DFT results

When intermetallic FePt4Ga3 (#146) is calculated with DFT (r2SCAN), the incompressibility is 197 GPa. When ScInTeO6 (P321) is calculated with DFT (r2SCAN), the incompressibility is 166 GPa.